Calculated properties

According to SCAN, Sr3As2 (#167) has an atomic volume of 36.8 Å³/atom.
According to r²SCAN, In3Ti2S8 (#44) has an atomic volume of 22.2 Å³/atom.
According to r2SCAN+rVV10, Cu3As2 (#155) has a ρ of 7.09 g cm⁻³, an energy relative to the most stable decomposition products of 54 meV atom⁻¹, an atomisation energy per atom of 3.65 eV/atom and a Fermi-level density of states of 0.55 per eV per atom.
According to r2SCAN+U, ErMnO3 (R3) has a ρ of 7.80 g cm⁻³. In experiments on ErMnO3 (hexagonal, P63cm), the density is 7.282 g/cm³ (X-ray diffraction).
At the r²SCAN level, Sr4S3 (#221) shows a calculated electronic band gap of 0.00 eV.
At the r2SCAN+U+rVV10 level, Mn2Si4O11 (#2) shows a ρ of 2.86 g cm⁻³ and an energy relative to the most stable decomposition products of 123 meV atom⁻¹.
At the r²SCAN level, Ag2Fe4S7 (#4) shows a net magnetic moment μ of 0.00 μB per atom.
At the r²SCAN level, a Fe3Co2Al8(100) slab (#217) shows an E_vac − E_F of 4.20 eV.